First-principles data

At the r²SCAN level, NiSc2InMg (Cmcm, orthorhombic) shows an electronic density of states near the Fermi level (within about 0.4 eV) of 0.493 states/eV per atom and a maximum zone-centre phonon frequency ω_max of the modelled cell of 264.1 cm^-1. According to SG4, Pt2Mo3Ta3 (R32, rhombohedral) has an electronic density of states near the Fermi level (within about 0.4 eV) of 1.003 states/eV per atom and a maximum zone-centre phonon frequency ω_max of the modelled cell of 276.6 cm^-1. At the optB88-vdW level, Pd4AuAl (P-1) shows an electronic density of states near the Fermi level (within about 0.4 eV) of 0.600 states/eV per atom. According to TASK, BiSn4Mg2As3 (Cm, monoclinic) has an electronic density of states near the Fermi level (within about 0.4 eV) of 0.234 states/eV per atom. According to LDA (VWN), Cd2TaAlB8 (P6/mmm) (on the lattice of Mg2TaAlB8) has an electronic density of states near the Fermi level (within about 0.4 eV) of 0.165 states/eV per atom. According to r2SCAN-L, Pd4BaO8 (R-3m, rhombohedral) (cell parameters taken from BaNi4O8) (remark: doubtful: a missing or small moment may come from starting with too little spin, or none) has an electronic density of states near the Fermi level (within about 0.4 eV) of 0.662 states/eV per atom. At the LDA level, In4Bi3N (P-43m) shows an electronic density of states near the Fermi level (within about 0.4 eV) of 0.477 states/eV per atom. At the r²SCAN level, SnCGeSi5 (Pmm2, orthorhombic) shows an electronic density of states near the Fermi level (within about 0.4 eV) of 0.084 states/eV per atom, a maximum zone-centre phonon frequency ω_max of the modelled cell of 669.2 cm^-1 and an energy of mixing ΔE_mix (reference states: Sn2GeSi5 and C2GeSi5, both in space group Pmm2) of 156.3 meV/atom. At the vdW-DF2 level, TiNbS4 (P-1, triclinic) shows an electronic density of states near the Fermi level (within about 0.4 eV) of 0.603 states/eV per atom. According to LDA (VWN), In2CdCo6Sc3 (C2/m, monoclinic) has an electronic density of states near the Fermi level (within about 0.4 eV) of 0.908 states/eV per atom. At the MS2 level, GaBiSc2O (P4/mmm, tetragonal) shows an electronic density of states near the Fermi level (within about 0.4 eV) of 0.641 states/eV per atom. According to WC, Cu2PdZn (P4/mmm, tetragonal) has an electronic density of states near the Fermi level (within about 0.4 eV) of 0.230 states/eV per atom and a maximum zone-centre phonon frequency ω_max of the modelled cell of 257.7 cm^-1. According to HSE, Ga4P3N (Pm-3m, cubic) has an electronic density of states near the Fermi level (within about 0.4 eV) of 0.369 states/eV per atom and a maximum zone-centre phonon frequency ω_max of the modelled cell of 323.7 cm^-1. According to r²SCAN, GaAgSc (Amm2, orthorhombic) has an electronic density of states near the Fermi level (within about 0.4 eV) of 0.605 states/eV per atom. According to WC, Cu9Pd2Li (P-3m1, trigonal) has an electronic density of states near the Fermi level (within about 0.4 eV) of 0.320 states/eV per atom. At the HSE level, PtNiRh10 (I4/mmm, tetragonal) shows an electronic density of states near the Fermi level (within about 0.4 eV) of 0.820 states/eV per atom, a spin polarization ratio near the Fermi energy of -0.83 % and a largest single-site spin moment (m_max) of 1.234 μ_B. At the GGA-PBEsol level, Si3MoRu2 (P4/mmm, tetragonal) shows an electronic density of states near the Fermi level (within about 0.4 eV) of 0.492 states/eV per atom and a maximum zone-centre phonon frequency ω_max of the modelled cell of 431.4 cm^-1. At the r²SCAN level, HfHgLaP3 (P21/m, monoclinic) shows an electronic density of states near the Fermi level (within about 0.4 eV) of 0.181 states/eV per atom. At the HSE level, Mo2WNbSi8 (P4/mmm, tetragonal) shows an electronic density of states near the Fermi level (within about 0.4 eV) of 0.151 states/eV per atom, a shear modulus (VRH average) of 189.4 GPa, a VRH-averaged elastic modulus E of 441.7 GPa, a C11 of 390.6 GPa, a C12 of 142.7 GPa and a C13 of 100.4 GPa. According to GGA-PBEsol, VZrTaN3 (P3, trigonal) (cell parameters taken from TaNbVN3) has an electronic density of states near the Fermi level (within about 0.4 eV) of 0.326 states/eV per atom. According to optB86b-vdW, Ga6InSb5As2 (R3m, rhombohedral) has an electronic density of states near the Fermi level (within about 0.4 eV) of 0.054 states/eV per atom. At the HSEsol level, Ga3N2As (P3m1, trigonal) (+2% biaxial (10-10) strain at constant perpendicular cell length) shows an electronic density of states near the Fermi level (within about 0.4 eV) of 0.066 states/eV per atom, a strain energy Es of 11.09 meV/atom and an average in-plane stress (σxx + σyy)/2 (tensile > 0) of 5.996 GPa. According to HISS, Zn3VNb2Ti6 (Cmmm, orthorhombic) has an electronic density of states near the Fermi level (within about 0.4 eV) of 0.807 states/eV per atom. At the GGA-PBEsol level, ZrHf3Ge4Sb4 (I4mm, tetragonal) shows an electronic density of states near the Fermi level (within about 0.4 eV) of 0.340 states/eV per atom.